With r²SCAN, on the structure from r²SCAN+rVV10, we obtain for AgPbI3 (R-3) an electronic permittivity in r2SCAN of 5.53.
Calculations on Al2 La3 Sm1 (Pmc2_1) with r2SCAN yield a formation energy of -0.31 eV per atom.